{"formula": "Ce2Al9C8", "sg": "R3m", "xc": "r2SCAN", "largest atomic moment [μB]": 0.67, "magnetisation [T]": 0.05, "size of the spin polarisation at Fermi level [%]": 48, "lead of parallel spins over the best other order [meV per magnetic atom]": -10}
{"formula": "Cs5LiS3", "sg": "Pm", "xc": "r2SCAN", "volume [Å³/atom]": 36.5}
{"formula": "Sc2PtSn2", "sg": "Immm", "xc": "r2SCAN", "formation energy [eV/atom]": -0.66}
{"formula": "Cu5V2O10", "sg": "C2/m", "xc": "r2SCAN", "density [g/cm³]": 3.30, "energy above competing phases [meV/atom]": 33, "cohesive energy [eV/atom]": 4.82, "experiment": "Cu5V2O10 (stoiberite, P21/c): density 5 g/cm³"}
{"formula": "NiS4", "sg": "P-1", "xc": "r²SCAN+rVV10", "largest atomic moment [μB]": 1.19, "magnetisation [T]": 0.00, "lead of parallel spins over the best other order [meV per magnetic atom]": -94.6}
{"formula": "Ge2As2Te", "sg": "Cmc21", "xc": "r²SCAN+rVV10", "density [g/cm³]": 5.39, "energy above competing phases [meV/atom]": 70, "cohesive energy [eV/atom]": 3.34}
{"formula": "KTi2F6", "sg": "Fm-3m", "xc": "r²SCAN+U", "formation energy [eV/atom]": -3.45}
{"formula": "Pd3BrCl5", "sg": "P1", "xc": "r²SCAN+rVV10", "net magnetic moment [μB/atom]": 0.00}